Calculated properties

r²SCAN predicts that NiPdIO6 (P42nm) has a μ_0M_s of 0.16 T and a P(E_F) of -33 %.
r²SCAN predicts that BaCaHfZrO6 (F-43m) has an electron density-of-states effective mass of 1.4 m_e, a N_c at room temperature of 4.3e+19 cm⁻³, a gap to the next-higher conduction band of 0.00 eV, a hole effective mass of 2.0 m_e, a m_h* (DOS) of 6.2 m_e and a 300 K effective density of valence-band states N_V of 3.9e+20 cm⁻³.
r²SCAN+rVV10 gives C14H16N2O6S2 (P21/c) a nearest-neighbour bond length d(H–N) of 1.04 Å, a nearest-neighbour bond length d(C–H) of 1.08 Å, a nearest-neighbour bond length d(C–O) of 1.21 Å, a closest C–C contact distance of 1.39 Å and a nearest-neighbour bond length d(O–S) of 1.52 Å.
r²SCAN+rVV10 gives C10H13NO4 (P-1) an average Bader volume of C of 7.7 Å3, an average Bader volume of H of 6.0 Å3, an average Bader volume of O of 16.0 Å3 and an average Bader volume of N of 12.6 Å3.
r²SCAN predicts that Ba2TaOS3 (Immm) has a 5p orbital population per Ba atom (occupied states) of 6.0, a normalized first moment of the occupied Ba 5p projected density of states about E_F of -13.77 eV, a 5d orbital population per Ta atom (occupied states) of 3.1, a normalized first moment of the occupied Ta 5d projected density of states about E_F of -4.28 eV, a 2p orbital population per O atom (occupied states) of 4.9 and a normalized first moment of the occupied O 2p projected density of states about E_F of -5.40 eV.
r²SCAN with spin–orbit coupling predicts that Ba2Ti3O8 (C2/m) has a r2SCAN band gap with spin-orbit coupling of 3.09 eV.
r²SCAN predicts that CrIr2Pd (R-3m) has a Cr 3d PDOS at E_F (states/eV/Cr atom) of 0.56, an Ir 5d PDOS at E_F (states/eV/Ir atom) of 0.82 and a Pd 4d PDOS at E_F (states/eV/Pd atom) of 0.86.
r²SCAN+rVV10 gives Cs2Se4S (P-1) a calculated bandgap of 0.87 eV.
r²SCAN gives Y4MgRh3O12 (P-1) a 4d orbital population per Y atom (occupied states) of 1.2, a normalized first moment of the occupied Y 4d projected density of states about E_F of -4.06 eV, a 4d orbital population per Rh atom (occupied states) of 7.2, a normalized first moment of the occupied Rh 4d projected density of states about E_F of -2.81 eV, a 2p orbital population per O atom (occupied states) of 5.0 and a normalized first moment of the occupied O 2p projected density of states about E_F of -3.62 eV.
r²SCAN+rVV10 gives Ir-193 Mossbauer data on Ba2IrAuN (P4/mmm) an iridium isomer shift referenced to metallic iridium of 1.80 mm/s.
r²SCAN gives La2MgCu4Ga3 (P-4m2) a formation energy from the elements of -0.40 eV atom⁻¹.
r²SCAN shifted to the HSE06 gap predicts that AcAg2BSe4 (I222) has a long-wavelength index of refraction of 2.78, an electronic contribution to the dielectric constant of 7.72, a real part of the complex refractive index at 589 nm of 3.10, a long-wavelength refractive-index anisotropy of 0.152, a double refraction for 589 nm light of 0.214 and an energy at which direct absorption first reaches 1 per micrometre of 2.25 eV.
r²SCAN predicts that Cr3Rh4Ir (I4/mmm) has a formation energy from the elements of -0.17 eV atom⁻¹.
r²SCAN gives Sc4IrGe8 (Pmm2) a free-carrier plasma energy without interband screening of 3.70 eV, a lowest principal unscreened plasma frequency of 2.01 eV, a position of the lowest plasmon resonance of 16.78 eV, a total solar absorptance of an opaque surface of 39 %, a visible light transmittance of a 10 nm film of 22 % and a spectral extent of optical hyperbolicity of 0.00 eV.
r²SCAN gives Tl2PO3 (Pbca) a 2p orbital population per O atom (occupied states) of 5.0 and a barycentre of the filled part of the O 2p band referenced to the valence band edge E_v of -3.30 eV.
r²SCAN predicts that kagome FeSn has a 11 component of the elastic stiffness tensor in Voigt notation of 186 GPa, a 12 component of the elastic stiffness tensor in Voigt notation of 81.4 GPa, a 13 component of the elastic stiffness tensor in Voigt notation of 36.4 GPa, a 33 component of the elastic stiffness tensor in Voigt notation of 181 GPa and a 44 component of the elastic stiffness tensor in Voigt notation of 42.2 GPa.
r²SCAN predicts that Sc2PdGa (Fm-3m) has a ⟨q_Bader⟩(Sc) of 1.54 e, a ⟨q_Bader⟩(Pd) of -1.73 e and a ⟨q_Bader⟩(Ga) of -1.35 e.
r²SCAN+rVV10 gives C12H13CuN3O8 (P-1) a calculated minimum direct band gap of 1.93 eV.
r²SCAN gives Sc2TiInN (P4/mmm) a Sc 3d PDOS at E_F (states/eV/Sc atom) of 0.53, a Ti 3d PDOS at E_F (states/eV/Ti atom) of 0.83, an In 5s PDOS at E_F (states/eV/In atom) of 0.004, an In 5p PDOS at E_F (states/eV/In atom) of 0.043 and a N 2p PDOS at E_F (states/eV/N atom) of 0.035.
r²SCAN predicts that MnPd15Sn4 (P4/mmm) has a 5p orbital population per Sn atom (occupied states) of 2.4 and a normalized first moment of the occupied Sn 5p projected density of states about E_F of -4.25 eV.
r²SCAN gives La3CuGa10 (Pmmm) a 44 component of the elastic stiffness tensor in Voigt notation of 60.6 GPa, a 55 component of the elastic stiffness tensor in Voigt notation of 66.4 GPa and a 66 component of the elastic stiffness tensor in Voigt notation of 50.3 GPa.
r²SCAN+rVV10 predicts that Ba2P7Br (P21/m) has a 5p orbital population per Ba atom (occupied states) of 6.0, a barycentre of the filled part of the Ba 5p band referenced to the valence band edge E_v of -13.04 eV, a 3p orbital population per P atom (occupied states) of 3.6, a 4p orbital population per Br atom (occupied states) of 5.7 and a barycentre of the filled part of the Br 4p band referenced to the valence band edge E_v of -3.19 eV.
r²SCAN with spin–orbit coupling predicts that Ra2MgPoO6 (Fm-3m) has a spin-splitting energy ΔE (VB) of 0.00 meV, a linear spin-splitting coefficient for holes of 0.00 eV Å, a spin splitting of the conduction band of 0.00 meV and a coefficient α of the linear-in-k spin splitting in the conduction band of 0.00 eV Å.
r²SCAN with spin–orbit coupling predicts that Cs2KInBi2 (Ibam) has a r2SCAN band gap with spin-orbit coupling of 0.28 eV.